Computed values

Ru4RhAl5 [P4/m] by r²SCAN => DOS near EF (about ±0.2 eV) 0.658 states/eV per atom
ZrCuGe [Pnma], (001) surface, 3.7 Å film by PBEsol => DOS near EF (about ±0.2 eV) 0.825 states/eV per atom
orthorhombic AlGa₂Sr [Pnma, #62], (110)-oriented surface, t_film = 9.1 Å by HISS => DOS near EF (about ±0.2 eV) 0.309 states/eV per atom
Ga4S3Te3 [Cm] by r²SCAN+D3(BJ) => DOS near EF (about ±0.2 eV) 0.181 states/eV per atom
Ti2FeIr [Fm-3m], (110) surface, 6.4 Å film by LDA => DOS near EF (about ±0.2 eV) 0.856 states/eV per atom, spin polarisation near the Fermi level -4.84 %, highest spin moment of any atom 0.300 μB
tetragonal Hf₂RuZn [P4/mmm, #123], (110)-oriented surface, t_film = 9.1 Å by PBEsol (remark: doubtful) => DOS near EF (about ±0.2 eV) 0.593 states/eV per atom
orthorhombic In₃Zr₅ [Fmmm, #69], (110)-oriented surface, t_film = 7.6 Å by r²SCAN => DOS near EF (about ±0.2 eV) 1.199 states/eV per atom
Fe2Co2Ge [R-3m], (0001) surface, 12.4 Å film by LDA => DOS near EF (about ±0.2 eV) 0.729 states/eV per atom, spin polarisation near the Fermi level -23.52 %, highest spin moment of any atom 2.810 μB
Al₄Mn, film with its surfaces parallel to the (110) planes, t_film ≈ 9 Å, surface ∥ parent {210}_cubic, outermost Al → Ga by PBEsol => DOS near EF (about ±0.2 eV) 0.542 states/eV per atom, spin polarisation near the Fermi level -0.80 %, highest spin moment of any atom 1.883 μB
hexagonal In₃Ir₂Mg₃Pd [P6̄2m, #189], (101̄0)-oriented surface, t_film = 6.6 Å by r²SCAN => DOS near EF (about ±0.2 eV) 0.427 states/eV per atom
MgIn3Sn2, (010) film, about 14 Å thick (on the ordered crystal's own axes), with Ga for the outermost Sn by r²SCAN (remark: doubtful) => DOS near EF (about ±0.2 eV) 0.406 states/eV per atom
tetragonal Ir₂NbTiY [I4̄m2, #119], (100)-oriented surface, t_film = 8.6 Å by MS-PBEl => DOS near EF (about ±0.2 eV) 0.997 states/eV per atom